Compound  System  Functional  Work function [eV]
TaW2Mo  (010) film, ≈11-Å-thick layer with the outermost Mo substituted by Ru, indices in the ordered crystal's lattice basis  r2SCAN  4.6